{"formula": "silver gallium sulfide", "sg": "P3m1", "case": "on the lattice of AgAlS2", "experiment": "unstrained AgGaS2 (I-42d): band gap = 2.76 eV (298 K), shear modulus = 19 GPa, Young's modulus = 52 GPa", "xc": "HSE06 hybrid DFT", "computed minimum direct energy gap [eV]": 2.158, "G_VRH [GPa]": 26.71, "Hill-averaged Young's modulus [GPa]": 72.93, "stiffness matrix element C11 [GPa]": 130.9, "stiffness matrix element C12 [GPa]": 68.23, "stiffness matrix element C13 [GPa]": 55.94}
{"formula": "In₂Ga₃As₃Sb₂", "sg": "R3m", "xc": "PET-OMAD-S (machine-learned potential)", "lowest zone-center optical phonon frequency (negative if imaginary) [cm-1]": 22.89}
{"formula": "CdZn₄S₂Se₃", "sg": "I4̄m2", "xc": "PET-OMat-S (machine-learned potential)", "bulk elastic modulus [GPa]": 58}
{"formula": "K₂LiCrH₆", "sg": "P3̄m1", "xc": "mTASK", "highest spin moment of any atom [μ_B]": 3.288}
{"formula": "silica", "sg": "P2₁/c", "case": "-2.25% biaxial strain in the (100) plane", "experiment": "SiO2 (amorphous): electron mass = 0.5 m_e (film, tunnelling effective mass, thermally grown thin oxide, Fowler-Nordheim tunnelling)", "xc": "HSE06 hybrid DFT", "electron effective mass [m_e]": 0.56}
{"formula": "ZrV₃O₆", "sg": "R3̄", "case": "on the lattice of ZrNb3O6", "xc": "GGA-PBEsol", "remark": "doubtful: the run may have ended in a false, metastable or unconverged electronic or spin state", "net spin moment [μB per atom]": 0.59}
{"formula": "BaGaSiF", "sg": "P4/nmm", "xc": "r2SCAN meta-GGA", "volume [Å³/atom]": 21.7}
{"formula": "FeIr₃", "sg": "Pm3̄m", "case": "+0.75% uniaxial strain along [110]", "xc": "r2SCAN meta-GGA", "D(E) averaged from about 0.4 eV below to about 0.4 eV above E_F [states/eV per atom]": 0.907, "highest spin moment of any atom [μ_B]": 3.104}